HSE06 predicts that Ag on Ge's site in alpha-quartz GeO2 (P3121) has a d$_{min}$(Ag–O), q = -1 of 1.97 Å, an Ag displacement from the ideal lattice site, charge state -1 of 0.04 Å, a d$_{min}$(Ag–O), q = -2 of 2.05 Å, an Ag displacement from the ideal lattice site, charge state -2 of 0.38 Å, a d$_{min}$(Ag–O), q = -3 of 2.23 Å and an Ag displacement from the ideal lattice site, charge state -3 of 0.35 Å.